Crystal	System	Method	Remark	Electron affinity [eV]
Ge2PBr	2D sheet, +1% in-plane biaxial strain	HSE03	-	4.12
PtS2	2D sheet, in the PtSe2 lattice	HSE06	-	4.72
FeGaO2Br2	2D sheet	LDA	doubtful	6.09
ordered W0.5Mo0.5Te2	2D sheet, -1.2% in-plane biaxial strain	HSE06@PBE	-	3.23
BiSb3S6	2D sheet, in-plane uniaxial ε = +2%, ⊥ shortest lattice translation	LDA	doubtful	4.17
Ge2SeTe	sheet, +2% uniaxial strain in its plane, at right angles to a shortest lattice vector	LDA+SOC	-	3.92
WSSe	2D sheet, uniaxial Δa/a0 = +1.5% at fixed transverse dimensions, with a the shortest lattice vector	GGA-PBEsol	doubtful	3.41
GeTaVS6	2D sheet, in-plane uniaxial ε = +3%, ⊥ shortest lattice translation	SCAN	-	5.49
ordered GaTeCl0.5I0.5	2D sheet, +3% in-plane biaxial strain	rSCAN	doubtful	4.62
InGaSe3	2D sheet, in-plane uniaxial ε = -2%, ⊥ shortest lattice translation	GGA-PBEsol	doubtful	5.63
ZrSe2	2D sheet	LDA	-	5.39
As2Se3	sheet, +2.4% uniaxial strain along a shortest lattice vector, other dimensions held	HSE06+D3(BJ)	-	4.44
ordered GeS0.5Se0.5	2D sheet, +1% in-plane biaxial strain	GGA-PBE	doubtful: it relaxed to a cell whose proportions differ from the given one's by over 8%	3.24
WTe2	2D sheet	HSE06	-	3.30
BP	2D sheet	LDA	-	4.46
NiI2	2D sheet	GGA-PBEsol	not the ground state	4.88